{"compound": "Cs2Ga2As2O7", "space_group": "Imm2", "method": "the Bethe-Salpeter equation (on r²SCAN's bands, from G0W0's gap)", "theoretical first bright exciton energy (based on the G0W0 gap) [eV]": 5.46}
{"compound": "Cs2(NO3)Cl", "space_group": "Cm", "system": "gap: G0W0", "method": "the Bethe-Salpeter equation (on r²SCAN's bands, from G0W0's gap)", "theoretical first bright exciton energy (based on the G0W0 gap) [eV]": 6.76}
{"compound": "Lu3SbO6", "space_group": "R3", "system": "gap: G0W0", "method": "the Bethe-Salpeter equation (on r²SCAN's bands, from G0W0's gap)", "theoretical first bright exciton energy (based on the G0W0 gap) [eV]": 3.89}
{"compound": "scheelite-type silver perrhenate", "method": "the Bethe-Salpeter equation (on r²SCAN's bands, from G0W0's gap)", "theoretical first bright exciton energy (based on the G0W0 gap) [eV]": 3.68}
{"compound": "CsNb(PO4)2", "space_group": "P2_1/m", "system": "gap: G0W0", "method": "the Bethe-Salpeter equation (on r²SCAN's bands, from G0W0's gap)", "theoretical first bright exciton energy (based on the G0W0 gap) [eV]": 4.01}